Task: estimate the PET-OMat-S+D3(BJ) (machine-learned potential) result for MgGaAlSeS<sub>2</sub>Te (No. 1) (-1.6% biaxial strain parallel to (001)).
Answer: V/N 24.5 A^3/atom

Task: estimate the HISS result for the palladium platinum silicide Pd<sub>5</sub>Pt<sub>3</sub>Si<sub>4</sub> (No. 121).
Answer: V/N 15.1 A^3/atom